Task: estimate the r²SCAN result for Sc$_{2}$Ti$_{2}$O$_{7}$ (space group Fd$\bar{3}$m) (at a pressure of 4 GPa).
Answer: volume 11 A^3/atom

Q: What does r²SCAN give for trirutile lithium hexafluorotitanate?
A: The hole eff. mass (directional harmonic avg.) is 3.485 m₀.

Q: What does PET-MAD-S 1.6 (machine-learned potential) give for CdPb3S3Se (space group Pmmm)?
A: The lowest Γ-point phonon frequency excluding acoustic modes (imaginary reported as negative) is -58.73 cm-1.

Task: estimate the HSE result for TiMoFe$_{2}$As$_{4}$ (space group Pm).
Answer: near-Fermi-level density of states (DOS, window half-width ≈ 0.2 eV) 0.165 states/eV per atom, spin polarization around the Fermi energy 28.26 % and largest local magnetic moment (spin contribution) 3.195 μ_B